Computed values

* barium copper fluoride BaCu2F8 (space group P-1, triclinic): r²SCAN electrons per atom (filled shells, Ba 5p) 6.0, band centre from the valence band top (filled shells, Ba 5p) -9.01 eV, electrons per atom (filled shells, Cu 3d) 8.7, band centre from the valence band top (filled shells, Cu 3d) -3.61 eV, electrons per atom (filled shells, F 2p) 5.7, band centre from the valence band top (filled shells, F 2p) -2.25 eV
* Y2Mn2Ni15 intermetallic (space group R-3m, rhombohedral): r²SCAN electrons per atom (filled shells, Y 4d) 2.3, band centre from the Fermi level (filled shells, Y 4d) -2.82 eV, electrons per atom (filled shells, Mn 3d) 5.6, band centre from the Fermi level (filled shells, Mn 3d) -2.91 eV, electrons per atom (filled shells, Ni 3d) 8.8, band centre from the Fermi level (filled shells, Ni 3d) -2.12 eV
* hP6-WB2: r²SCAN electrons per atom (filled shells, W 5d) 4.7, band centre from the Fermi level (filled shells, W 5d) -3.18 eV, electrons per atom (filled shells, B 2p) 2.5, band centre from the Fermi level (filled shells, B 2p) -4.24 eV
* YCu4Al8 intermetallic (space group I4/mmm, tetragonal): r²SCAN electrons per atom (filled shells, Y 4d) 2.6, band centre from the Fermi level (filled shells, Y 4d) -2.81 eV, electrons per atom (filled shells, Cu 3d) 9.7, band centre from the Fermi level (filled shells, Cu 3d) -4.43 eV, electrons per atom (filled shells, Al 3p) 2.4, band centre from the Fermi level (filled shells, Al 3p) -4.45 eV
* lanthanum cobalt palladium iodide La4CoPdI2 (space group P2/m, monoclinic): r2SCAN+rVV10 electrons per atom (filled shells, Pd 4d) 9.1, band centre from the Fermi level (filled shells, Pd 4d) -3.94 eV, electrons per atom (filled shells, I 5p) 5.2, band centre from the Fermi level (filled shells, I 5p) -4.99 eV
* Zr3Pt2CuAl3 intermetallic (space group P-62m, hexagonal): r²SCAN electrons per atom (filled shells, Zr 4d) 3.0, band centre from the Fermi level (filled shells, Zr 4d) -2.72 eV, electrons per atom (filled shells, Pt 5d) 8.9, band centre from the Fermi level (filled shells, Pt 5d) -4.31 eV, electrons per atom (filled shells, Cu 3d) 9.6, band centre from the Fermi level (filled shells, Cu 3d) -4.20 eV
* FeCo2AlC (space group P4/mmm): r²SCAN electrons per atom (filled shells, Fe 3d) 6.7, band centre from the Fermi level (filled shells, Fe 3d) -2.65 eV, electrons per atom (filled shells, Co 3d) 7.8, band centre from the Fermi level (filled shells, Co 3d) -2.20 eV, electrons per atom (filled shells, Al 3p) 2.4, band centre from the Fermi level (filled shells, Al 3p) -4.04 eV
* yttrium manganese germanide YMnGe (space group Pnma, orthorhombic): r²SCAN electrons per atom (filled shells, Ge 4p) 3.5, band centre from the Fermi level (filled shells, Ge 4p) -2.75 eV
* niobium silicide Nb2Si (space group P-62m, hexagonal): r²SCAN electrons per atom (filled shells, Nb 4d) 4.3, band centre from the Fermi level (filled shells, Nb 4d) -2.23 eV, electrons per atom (filled shells, Si 3p) 2.8, band centre from the Fermi level (filled shells, Si 3p) -3.44 eV
* yttrium manganese silver carbide Y2MnAgC (space group P4/mmm, tetragonal): r²SCAN electrons per atom (filled shells, Y 4d) 2.1, band centre from the Fermi level (filled shells, Y 4d) -2.14 eV, electrons per atom (filled shells, Mn 3d) 5.5, band centre from the Fermi level (filled shells, Mn 3d) -2.84 eV, electrons per atom (filled shells, Ag 4d) 9.7, band centre from the Fermi level (filled shells, Ag 4d) -5.05 eV
* HgAgTeI (space group R3m, rhombohedral): r2SCAN+rVV10 electrons per atom (filled shells, Te 5p) 4.8, band centre from the valence band top (filled shells, Te 5p) -2.34 eV, electrons per atom (filled shells, I 5p) 5.5, band centre from the valence band top (filled shells, I 5p) -2.78 eV
* iron nickel arsenide FeNiAs (space group P4/nmm, tetragonal): r²SCAN electrons per atom (filled shells, Fe 3d) 6.7, band centre from the Fermi level (filled shells, Fe 3d) -2.96 eV, electrons per atom (filled shells, Ni 3d) 8.9, band centre from the Fermi level (filled shells, Ni 3d) -1.92 eV, electrons per atom (filled shells, As 4s) 1.7, band centre from the Fermi level (filled shells, As 4s) -12.00 eV
* lanthanum bismuth antimonide La3Bi2Sb (space group Immm, orthorhombic): r2SCAN+rVV10 electrons per atom (filled shells, La 5d) 1.9, electrons per atom (filled shells, La 4f) 0.2, band centre from the Fermi level (filled shells, La 4f) -1.15 eV, electrons per atom (filled shells, Bi 6s) 1.6, band centre from the Fermi level (filled shells, Bi 6s) -10.17 eV, electrons per atom (filled shells, Bi 6p) 3.7
* Ta5Mn intermetallic (space group Cmmm, orthorhombic): r²SCAN electrons per atom (filled shells, Ta 5d) 4.1, band centre from the Fermi level (filled shells, Ta 5d) -1.89 eV, electrons per atom (filled shells, Mn 3d) 5.7, band centre from the Fermi level (filled shells, Mn 3d) -2.27 eV
* potassium barium bismuth oxide KBa4Bi3O (space group I4/mcm, tetragonal): r2SCAN+rVV10 electrons per atom (filled shells, K 3p) 6.0, band centre from the valence band top (filled shells, K 3p) -14.47 eV, electrons per atom (filled shells, Ba 5p) 5.9, band centre from the valence band top (filled shells, Ba 5p) -13.26 eV, electrons per atom (filled shells, Bi 6s) 1.8, band centre from the valence band top (filled shells, Bi 6s) -9.61 eV
* Sc11Zn4In9 intermetallic (space group Cmmm, orthorhombic): r²SCAN electrons per atom (filled shells, In 5p) 2.6, band centre from the Fermi level (filled shells, In 5p) -2.68 eV
* Ba4NiRhZn2 intermetallic (space group P-6m2, hexagonal): r2SCAN+rVV10 electrons per atom (filled shells, Zn 3d) 10, band centre from the Fermi level (filled shells, Zn 3d) -7.28 eV
* HfIrPdZn intermetallic (space group I-4m2, tetragonal): r²SCAN electrons per atom (filled shells, Zn 3d) 9.9, band centre from the Fermi level (filled shells, Zn 3d) -7.48 eV
* Ag4Al7 intermetallic (space group C2/m, monoclinic): r²SCAN electrons per atom (filled shells, Ag 4d) 9.8, band centre from the Fermi level (filled shells, Ag 4d) -5.71 eV, electrons per atom (filled shells, Al 3p) 2.2, band centre from the Fermi level (filled shells, Al 3p) -4.34 eV
* LaYMg (space group I4mm): r²SCAN electrons per atom (filled shells, La 5d) 2.6, band centre from the Fermi level (filled shells, La 5d) -0.98 eV, electrons per atom (filled shells, La 4f) 0.1, band centre from the Fermi level (filled shells, La 4f) -0.56 eV, electrons per atom (filled shells, Y 4d) 2.2, band centre from the Fermi level (filled shells, Y 4d) -0.91 eV
* lithium neptunium oxide Li5NpO6 (space group C2/m, monoclinic): r²SCAN electrons per atom (filled shells, Np 6d) 1.8, band centre from the valence band top (filled shells, Np 6d) -3.65 eV, electrons per atom (filled shells, Np 5f) 3.5, band centre from the valence band top (filled shells, Np 5f) -2.15 eV, electrons per atom (filled shells, O 2p) 4.8, band centre from the valence band top (filled shells, O 2p) -2.17 eV
* ScAl intermetallic (space group Pbam, orthorhombic): r²SCAN electrons per atom (filled shells, Sc 3d) 1.9, band centre from the Fermi level (filled shells, Sc 3d) -1.76 eV, electrons per atom (filled shells, Al 3p) 2.5, band centre from the Fermi level (filled shells, Al 3p) -2.67 eV
* half-Heusler NiTiSb: r²SCAN electrons per atom (filled shells, Ti 3d) 3.0, band centre from the Fermi level (filled shells, Ti 3d) -2.62 eV, electrons per atom (filled shells, Ni 3d) 8.9, band centre from the Fermi level (filled shells, Ni 3d) -3.19 eV, electrons per atom (filled shells, Sb 5s) 1.6, band centre from the Fermi level (filled shells, Sb 5s) -11.23 eV
* Sr2Ir3 intermetallic (space group Cmce, orthorhombic): r²SCAN electrons per atom (filled shells, Ir 5d) 8.2, band centre from the Fermi level (filled shells, Ir 5d) -2.65 eV